Calculated properties

* one F atom replacing one O atom in a-InGaZnO4 at a reduced density of 4.75 g/cm³, Fermi level at the conduction band minimum, against ½F2 and ½O2: DD-PBE0 (remark: a learned potential made the glass; not checked against measurements; some of its traps are shallow in r2SCAN, and may ionise in a larger cell) standard deviation over sites of the formation energy (charge -1) 0.53 eV
* O_i defect in amorphous In-Zn oxide, cation ratio In:Zn = 1:2, Fermi level at the conduction band minimum, against ½O2: DD-PBE0 (remark: a learned potential made the glass; not checked against measurements, and a related check on crystals missed) standard deviation over sites of the formation energy (charge 0) 0.21 eV, standard deviation over sites of the formation energy (charge -2) 0.44 eV
* H_i defect in amorphous Ga-Zn oxide, cation ratio Ga:Zn = 1:5, Fermi level at the conduction band minimum, against ½H2: DFT (r2SCAN) (remark: a learned potential made the glass; not checked against measurements; some of its traps are shallow in r2SCAN, and may ionise in a larger cell) standard deviation over sites of the formation energy (charge -1) 0.27 eV
* an O vacancy holding one H in amorphous In-Ga oxide (In:Ga = 1:5), Fermi level at the conduction band minimum, against ½O2 and ½H2: DD-PBE0 (remark: a learned potential made the glass; not checked against measurements) standard deviation over sites of the formation energy (charge +1) 0.38 eV
* Cl on O's site in amorphous In-Ga-Zn oxide (In:Ga:Zn = 1:2:1), Fermi level at the conduction band minimum, against ½Cl2 and ½O2: HISS (remark: a learned potential made the glass; not checked against measurements) standard deviation over sites of the formation energy (charge +1) 0.53 eV
* single Cl-for-O substitution in an amorphous oxide with cation composition In:Ga:Zn = 1:3:2, Fermi level at the conduction band minimum, against ½Cl2 and ½O2: HSE06 (relaxed in HSE06) (remark: a learned potential made the glass; not checked against measurements) standard deviation over sites of the formation energy (charge +1) 0.30 eV
* an O vacancy in amorphous In-Ga oxide (In:Ga = 2:1), Fermi level at the conduction band minimum, against ½O2: HISS (remark: a learned potential made the glass; not checked against measurements; some of its traps are shallow in r2SCAN, and may ionise in a larger cell) standard deviation over sites of the formation energy (charge 0) 0.51 eV
* F on O's site in amorphous In-Ga-Zn oxide (In:Ga:Zn = 3:1:1), Fermi level at the conduction band minimum, against ½F2 and ½O2: DFT (r2SCAN) (remark: a learned potential made the glass; not checked against measurements; some sites trap no further electrons) standard deviation over sites of the formation energy (charge +1) 0.34 eV
* an O vacancy holding two H in amorphous In2O3, Fermi level at the conduction band minimum, against ½O2 and ½H2: HISS (remark: a learned potential made the glass; not checked against measurements) standard deviation over sites of the formation energy (charge +2) 0.37 eV, standard deviation over sites of the formation energy (charge 0) 0.67 eV
* O interstitial in amorphous Ga2O3, Fermi level at the conduction band minimum, against ½O2: DFT (r2SCAN) (remark: a learned potential made the glass; not checked against measurements, and a related check on crystals missed) standard deviation over sites of the formation energy (charge 0) 0.26 eV, standard deviation over sites of the formation energy (charge -2) 0.39 eV
* V_OH defect (one H inside an O vacancy) in a-In-Ga-Zn-O with In:Ga:Zn = 3:2:1, Fermi level at the conduction band minimum, against ½O2 and ½H2: DFT (r2SCAN) (remark: a learned potential made the glass; not checked against measurements; some of its traps are shallow in r2SCAN, and may ionise in a larger cell) standard deviation over sites of the formation energy (charge -1) 0.43 eV
* H at an O vacancy site in amorphous In Zn oxide with In and Zn in the atomic ratio 1:1, Fermi level at the conduction band minimum, against ½O2 and ½H2: DFT (r2SCAN) (remark: a learned potential made the glass; not checked against measurements) standard deviation over sites of the formation energy (charge +1) 0.25 eV
* H at an O vacancy site in amorphous In Zn oxide with In and Zn in the atomic ratio 1:3, Fermi level at the conduction band minimum, against ½O2 and ½H2: DFT (r2SCAN) (remark: a learned potential made the glass; not checked against measurements) standard deviation over sites of the formation energy (charge +1) 0.35 eV
* H_i defect in amorphous In-Zn oxide, cation ratio In:Zn = 1:5, Fermi level at the conduction band minimum, against ½H2: hybrid DFT (HSE06) (remark: a learned potential made the glass; not checked against measurements) standard deviation over sites of the formation energy (charge +1) 0.20 eV, standard deviation over sites of the formation energy (charge -1, counting only the hydride at -1) 0.37 eV
* F on O's site in amorphous In-Ga-Zn oxide (In:Ga:Zn = 4:2:3), Fermi level at the conduction band minimum, against ½F2 and ½O2: HISS (remark: a learned potential made the glass; not checked against measurements; some of its traps are shallow in r2SCAN, and may ionise in a larger cell) standard deviation over sites of the formation energy (charge -1) 0.56 eV
* an O vacancy holding one H in amorphous In-Zn oxide (In:Zn = 5:1), Fermi level at the conduction band minimum, against ½O2 and ½H2: DD-PBE0 (remark: a learned potential made the glass; not checked against measurements) standard deviation over sites of the formation energy (charge +1) 0.31 eV